First-principles data

bare Co(0001), surface Co atom (bonded to 9 Co, and to S of the adsorbate; 0.1 Å above the adsorbate-free surface's top heavy atom; one of 2 alike) beside intact adsorbed MeSH, coverage 1.19 per nm²; r2SCAN ΔSCF on r2SCAN+rVV10 geometries (remark: its lab check passed, but had no case like this; its calibration, in a metal, may not carry over; at best metastable, as a reacted form is lower; about the mean of a spin-split line); Fermi-referenced Co 2p3/2 XPS binding energy calibrated to a single measured peak: 778.34 eV
dissociation of IrO₂Br into IrO₂ and Br in the gas phase; CCSD(T)//ωB97X-D3(BJ) (remark: not checked against measurements; some of this molecule's thresholds have a large triples correction); bond dissociation energy at 0 K: 2.99 eV